Simulation summary

PBEsol predicts that the (11-20) surface of YScAlN3 (space group P3m1) (4.8 Å film) has a CBM depth below vacuum of 2.9 eV.

MS2 predicts that the (110) facet of zinc blende CdSe (slab thickness = 8.8 Å) has a CBM depth below vacuum of 4.2 eV. In experiments on CdSe (wurtzite, P63mc), the electron affinity is 4.95 eV (300 K).

LDA predicts that a sheet of PbSiCTe (space group R3m) (1 layer) (remark: doubtful) has a CBM depth below vacuum of 4.0 eV.

PBE gives the (110) facet of elpasolite Cs₂KScCl₆ (space group Fm-3m, cubic) (slab thickness = 7.8 Å) a CBM depth below vacuum of 2.4 eV.

PBEsol predicts that the (110) facet of anatase-type ZrO₂ (slab thickness = 7.1 Å) has a CBM depth below vacuum of 2.6 eV. Experiment gives ZrO2 (phase not stated) an electron affinity of 2.4 eV.

LDA predicts that the (110) facet of rock salt AgI (slab thickness = 10.6 Å) has a CBM depth below vacuum of 4.6 eV.

r2SCAN+rVV10 gives the (100) facet of Li₃PS₄ (space group I-42m, tetragonal) (slab thickness = 8.3 Å) a CBM depth below vacuum of 3.6 eV.

LDA gives the (110) facet of hafnium zirconium oxide (HfZrO₄) (space group I4₁/a, tetragonal) (slab thickness = 5.3 Å) a CBM depth below vacuum of 2.6 eV.

HSE06@PBE predicts that the (100) facet of stishovite (SiO₂) (space group P4₂/mnm, tetragonal) (slab thickness = 6.3 Å) has a CBM depth below vacuum of 3.5 eV. Experimentally, SiO2 (amorphous) has an electron affinity of 0.9 eV (300 K, approximate).

PBEsol predicts that the (001) facet of rutile-type CaBr₂ (slab thickness = 4.4 Å) has a CBM depth below vacuum of 2.1 eV.

PBEsol predicts that the (001) surface of rock-salt AgCl (space group Fm-3m) (11.2 Å film) has a CBM depth below vacuum of 4.4 eV. When AgCl (Fm-3m) is measured, the electron affinity is 3 eV.

RPBE gives the (110) facet of zirconium tin selenide (ZrSnSe₄) (space group Imma, orthorhombic) (slab thickness = 10.9 Å) a CBM depth below vacuum of 5.1 eV.

LDA gives the (11-20) facet of indium gallium arsenide (In₂GaAs₃) (space group P3m1, trigonal) (slab thickness = 10.7 Å) a CBM depth below vacuum of 4.3 eV.

LDA gives the (100) surface of Pb5S2Se2Te (space group I4mm) (8.6 Å film) a CBM depth below vacuum of 4.0 eV.

HSE06 predicts that the (100) facet of Cs₂FI (space group P4/mbm, tetragonal) (slab thickness = 17.4 Å) has a CBM depth below vacuum of 0.8 eV.

PBEsol+D3(BJ) predicts that the (10-10) surface of AlIn2Ga3As6 (space group P31m) (6.1 Å film) has a CBM depth below vacuum of 4.4 eV.